{"compound": "amorphous InGaZnO4", "system": "Ga atom (with a share of the trapped electrons; neighbours O at 1.81, 1.86 and 1.92 Å; nearest metal In at 2.59 Å; 2.5 Å from the defect) at interstitial H (charge -1; as a hydroxyl; nearest metals Zn at 2.4 Å, Zn at 2.5 Å, Ga at 2.5 Å, Ga at 2.5 Å and In at 2.8 Å)", "method": "LAK ΔSCF on r2SCAN geometries", "remark": "not checked against measurements; a learned potential made the glass; metals trap two of the electrons, and in HSE06 such forms are almost never as stable as charge +1; without the cell's charged background, about 0.2 eV higher per unit of positive charge", "core-level Ga 2p binding-energy shift (relative to its element's mean in the defect-free film) [eV]": -0.55}